Simulation summary

orthorhombic TaPt₂ in Cmcm, no. 63 by MACE-MPA-0 (machine-learned potential) -> lowest optical phonon at the zone centre (negative if imaginary) 52.37 cm⁻¹
monoclinic Ag₂PbBr₄ in C2/m, no. 12, (010) in-plane biaxial strain of +0.75% by MACE-MPA-0 (machine-learned potential) -> lowest optical phonon at the zone centre (negative if imaginary) 19.06 cm⁻¹
rhombohedral PtNi₃O₆ in R3, no. 146, (0001) in-plane biaxial strain of +3% by GGA-PBEsol -> lowest optical phonon at the zone centre (negative if imaginary) 169.1 cm⁻¹
Ni2In-type MnCoGe, [11-20] axis strained uniaxially by +3% by HSE03 -> lowest optical phonon at the zone centre (negative if imaginary) 53.71 cm⁻¹